We ran optB88-vdW//rev-vdW-DF2 on the BF(a) → B(a) + F(a) dissociation step on the Rh(211) facet (remark: not checked against measurements) and found that its energy of reaction with all species adsorbed separately is 0.86 eV. We ran transition-state theory on rev-vdW-DF2//r2SCAN+rVV10 on isopropanol adsorbed on bare W(110) (1.13 nm² cell, gas at 10 Pa) (remark: this method missed its lab check on desorption) and found that its log10 of the equilibrium fractional coverage by the intact molecule at 250 °C, ignoring reactions is -2.8. When the sublimation 1/3 Cu3(C5HF6N2)3(s) → CuC5F6HN2(g) (C5HF6N2 has SMILES FC(F)(F)c1cc(C(F)(F)F)[n-]n1) (P-1 molecular crystal with 2 formula units in the primitive unit cell) is calculated with rev-vdW-DF2 (remark: this method missed its lab check on differences between like compounds), the zero-point contribution to ΔH_sub is -6.6 kJ mol⁻¹. When the Σ21 (111) twist grain boundary in fcc Ag is calculated with DFT-PBEsol (remark: not checked against measurements), the W_sep is 1.78 J/m^2. When the hydrogen-oxygen pair (Hᵢ–Oᵢ) in α-quartz silica (charge -1, C1 symmetry, local vibrational mode: the only one, mainly a stretch of O-H) is calculated with HSE06 at r2SCAN's lattice, the harmonic vibrational frequency is 3922 1/cm. When thermal ALD of NiSi₂ on Si-terminated NiSi₂(111) using Ni(CH₂CHCH₂)₂, SiCl₄ and H₂ in sequence (doses: 10 Pa for 2 s then 100 Pa for 10 s then 100 Pa for 10 s, with 5 s purges) is calculated with a mean-field microkinetic model on optB88-vdW//rev-vdW-DF2 (worse than guessing on published processes) (remark: this model missed its lab check; growth from the precursor alone may be false; the model has no sink for the precursor's carbon, so any that stays limits growth; saturation is unsure, as dense layers rebuild the surface; no growth of NiSi2, with solid C favoured; that may be false, as this functional puts deposition too far uphill; not yet steady), the net per-cycle Ni growth at 100 °C is 0.011 atoms/nm², the net per-cycle Si growth at 100 °C is 0.0051 atoms/nm², the net per-cycle Ni growth at 200 °C is 0.068 atoms/nm² and the net per-cycle Si growth at 200 °C is 0.00 atoms/nm². When Ta migration by the interstitial mechanism in Mo2N [I41/amd] is calculated with DFT (r2SCAN), the QTAIM (Bader) net atomic charge of Ta at the saddle point is 0.92 e, the μ(Ta) at the transition state is 0.0 Bohr magnetons, the saddle-point relaxation volume is 22.5 Å³, the d_min(Ta-N) at the TS is 2.18 Å and the d_min(Ta-Mo) at the TS is 2.29 Å. We ran rev-vdW-DF2 on the reaction CuO(dmap)* → Cu(dmap)* + O* on Cu(111) (dmap: 1-dimethylamino-2-propoxide) (remark: this method puts whole depositions too far uphill) and found that its energy of reaction with all species adsorbed separately is 0.20 eV. When the reaction O-H* + Ru(tmm)(CO)3 → O-Ru(CO)3(tmm·H)* (Ru(tmm)(CO)3 = tricarbonyl(trimethylenemethane)ruthenium) at a full inhibitor layer of aniline (bound by aniline + OH* → C6H6N* + H2O; 4.5 per nm²) on amorphous Al2O3 with 7.2 OH per nm² (1.11 nm² cell, gas at 10 Pa) is calculated with transition-state theory on ωB97M-V//r2SCAN+rVV10 (remark: not checked against measurements; from a constrained structure, not a true saddle; one patch of a glass that a learned potential made; the final products' energy is unknown; the slab has a lower form; with estimated vibrations), the log10 of the net rate per site in s⁻¹ at 150 °C, for this reaction in the absence of competing ones is -98.1, the log10 of the net rate per site in s⁻¹ at 250 °C, for this reaction in the absence of competing ones is -79.7 and the log10 of the net rate per site in s⁻¹ at 350 °C, for this reaction in the absence of competing ones is -67.2. We ran r2SCAN+rVV10 on a free-standing (-111) film of 5 cation layers cut from monoclinic (P21/c) ZrO2 (in-plane lattice relaxed, with areas as cut, bare) (remark: not checked against measurements) and found that its average bond length d_avg in cation layer 1 from the surface (mean of both sides of the slab) is 2.116 Å, its average bond length d_avg in cation layer 2 from the surface (mean of both sides of the slab) is 2.138 Å and its average bond length d_avg in cation layer 3 from the surface (mean of both sides of the slab) is 2.137 Å. When a 5-layer stack of BN in Ab Ca Ab Ca Ac stacking (sites lettered from the bottom, anions in capitals) is calculated with optB86b-vdW (remark: not checked against measurements), the E_VBM − E_vac (top side) is -6.009 eV and the CBM energy referenced to the top-surface vacuum level is -1.707 eV. When a-In-Zn-O (In:Zn = 5:1) containing an O_i defect (at a site where it rests at charge 0 as a peroxide ion, with O bonded to Zn at 1.98 Å, Zn at 2.05 Å, In at 2.22 Å, and O bonded to Zn at 2.01 Å, In at 2.42 Å, In at 2.44 Å, Fermi level at the conduction band minimum, against ½O2) is calculated with HISS (remark: a learned potential made the glass; not checked against measurements, and a related check on crystals missed; one site in one model), the defect formation energy, q = 0 is 0.48 eV. When the gas-phase dissociative ionization e⁻ + Hdmae → CH2NMe2 + CH2OH⁺ + 2 e⁻ (parent molecule: 2-dimethylaminoethanol) is calculated with r2SCAN-D4//ωB97X-D3(BJ), the 0 K thermochemical threshold energy is 10.76 eV. We ran DLPNO-CCSD(T)/CBS//B3LYP-D4 plus ωB97M-V/SMD solvation on the HCl-assisted H₂O₂ oxidation of the Si-Si bond of the Si model cluster SiH₂(SiH₃)-SiH₃ in aqueous solution (1 mol dm⁻³ preassociated etchant, 3 further water molecules treated explicitly, oxidation in one elementary step) (remark: this method missed its lab check) and found that its free energy of the pre-reaction complex with respect to the isolated reactants at 25 °C is 30.4 kJ mol⁻¹, its Gibbs energy of the transition state relative to the separated reactants (2 Si-O bonds form, Si-Si breaks, O-O breaks and H transfer, 25 °C) is 136.1 kJ/mol and its G(product complex) − G(separated reactants) at 25 °C is -477.7 kJ mol⁻¹. When gas-phase BCl₂⁺ production via e⁻ + BCl₂(AsH₃) → BCl₂⁺ + AsH₃ + 2e⁻ is calculated with B2GP-PLYP-D3(BJ)//ωB97X-D3(BJ) (remark: not checked against measurements), the 0 K thermochemical threshold energy is 7.73 eV. When subsurface nitrogen occupying an interstitial position in Ru(0001) (nitrogen overlayer of 5.2 atoms/nm² (3 per cell), most loosely bound atom at its most stable interstitial site within a depth of 2.15 Å, others left adsorbed) is calculated with r2SCAN+rVV10 on rescaled rev-vdW-DF2 geometries (remark: the same calculation in rev-vdW-DF2 missed its lab check on pure metals), the energy relative to the adsorbed state N* is 1.87 eV.